Computed values

| Compound | System | Theory | Remark | Result |
|---|---|---|---|---|
| clean Si(111)-2×2 with adatoms | band of the rock of BH2 bonded to Si (one mode per cell) at the reacting site after the step BH3(g) → BH2* + H* (at an adatom and the nearest rest atom (bare Si and bare Si)), cell area 1.5 nm² | PBEsol | not checked against measurements; the product may have lower forms; rough, from few k-points | infrared intensity (per cell, summed over both in-plane directions) 89 km/mol |
| α-cristobalite SiO2(101) with 4.9 single silanols per nm² | band of the symmetric N-H stretch of NH2 bonded to Hf (one mode per cell) at the reacting site after the step O-HfCl3* + NH3 → O-HfCl2(NH2)* + HCl (earlier: HfCl4 binds at O-H and loses Cl as HCl), 1.6 nm² cell | PBEsol | not checked against measurements; the product may have lower forms; rough, from few k-points | infrared intensity (per cell, summed over both in-plane directions) 42 km/mol |
| β-Si3N4(0001) with surface densities of 6.0 nm⁻² for NH2 and 6.0 nm⁻² for NH | band of the bend of CH bonded to two C and Hf (the 4th highest in wavenumber of 5 such; 2 modes per cell) at the reacting site after the step N-H* + HfCp(NMe2)3 → N-Hf(C5H5)(NMe2)2* + HNMe2, cell area 1.5 nm² | PBEsol | not checked against measurements; the product may have lower forms | infrared intensity (per cell, field normal to the surface) 6.0 km/mol |